Simulation summary

Compound; Symmetry; Case; Method; Result
potassium lutetium sulfide; R-3m, #166; P-on-S substitution (P_S); the study of a defect (r2SCAN+rVV10, against HSE06's band edges, with one trapped carrier's self-interaction removed); "ΔEf of the defect at midgap under optimal growth conditions for its formation 1.20 eV; emission peak energy 1.40 eV; classical capture barrier 0.97 eV"
KYTe2; R-3m; Sb on Te's site; the study of a defect (r2SCAN+rVV10, against HSE06's band edges, with one trapped carrier's self-interaction removed); ΔEf of the defect at midgap under optimal growth conditions for its formation 0.70 eV
Hg3TeO6; Ia-3, #206; Na-on-Hg substitution (Na_Hg); the study of a defect (r2SCAN, against HSE06's band edges, with one trapped carrier's self-interaction removed); ΔEf of the defect at midgap under optimal growth conditions for its formation 1.21 eV
Zr6CrI12; R-3, #148; H interstitial (H_i); the study of a defect (r2SCAN+rVV10, against HSE06's band edges); ΔEf of the defect at midgap under optimal growth conditions for its formation 0.37 eV